1. Fm-3m Cu(110) on P3121 Te(10-10): r2SCAN+rVV10 (remark: this method failed a lab check: work of separation) work of separation 1.82 J/m²
2. Fd-3m LuRh2(111) on Fd-3m HfMo2(111): r2SCAN+rVV10 work of separation 5.81 J/m², shortest distance across 2.55 Å, contact potential 1.51 eV